Simulation summary

## isolated neutral Cl–Ga atom pair, lowest electronic state found, head-on collision, by centre-of-mass energy
scalar-relativistic CCSD(T) results
remark: not checked against measurements
closest-approach distance at 1000 eV: 0.505 Å
closest-approach distance at 3000 eV: 0.3345 Å

## wurtzite BeO in P63mc, P on O's site, charge -1
r²SCAN + T-matrix results
remark: not checked against measurements; the defect's scattering is probably a little low; a weak resonance can come from the cell's size; the change in the bonds probably reaches beyond the atoms calculated
resonance frequency for phonon scattering: 7.4 THz

## a-HfO2 slab with 6.7 surface OH per nm², reaction BuCCH → C6H9* + H* (by C-H scission; BuCCH = 1-hexyne), 1.19 nm² cell
r²SCAN+rVV10 results
remark: one patch of a glass that a learned potential made
Bader charge on the reacting Hf atom in the transition state: 2.71 e
Bader charge on the reacting O atom in the transition state: -1.25 e
Bader charge on the reacting C atom in the transition state: -0.13 e
Bader charge on the reacting H atom in the transition state: 0.52 e

## the gas-phase dissociation AlHMe → AlMe + H
B2GP-PLYP-D3(BJ)//ωB97X-D3(BJ) results
remark: not checked against measurements
BDE at 0 K: 1.94 eV

## O vacancy holding one H in amorphous In-Zn oxide (In:Zn = 1:5), Fermi level at the conduction band minimum, against ½O2 and ½H2
HSE06 results
remark: a learned potential made the glass; not checked against measurements
standard deviation of the formation energy over sites, charge state +1: 0.34 eV

## dangling bond on a Si atom back-bonded to three Si atoms, with H added, near the interface between SiO2 and Si(001), 0.8 Å into the Si from interface 2
r²SCAN results
remark: one site in one model; shallow levels aren't counted; a lower structure may be missing
stable charge q for EV ≤ EF ≤ EC of Si: 0.00 e

## Si in Fd-3m, brittle cleavage on a (111) plane containing an interstitial copper layer, 1.95 Cu per nm² or 1 per 4 primitive cells of the plane, neutral cell, cut between atomic planes 2.36 Å apart, with Cu on the relaxed surface after cleaving
r²SCAN results
q_Bader(Cu): 0.05 e
closest Cu-Si contact: 2.351 Å
Cu height above the topmost host atom: 1.01 Å
μ(Cu): 0.08 μB

## SiOCH model surface of methylated a-SiO2 (2.8 Si-CH3/nm², 1.4 OH/nm²), (benzene)(1,3-cyclohexadiene)ruthenium adsorbed on a full inhibitor layer of bis(dimethylamino)dimethylsilane (bound by SiMe2(NMe2)2 + H* → SiC4H12N* + C2H7N; 0.7 per nm²), 1.45 nm² cell, gas at 10 Pa
transition-state theory on rev-vdW-DF2//r²SCAN+rVV10 results
remark: not checked against measurements; one patch of a glass that a learned potential made; the slab may have a lower form; with estimated vibrations
log10 θ_mol,eq (fractional, non-reactive) at 250 °C: -9.0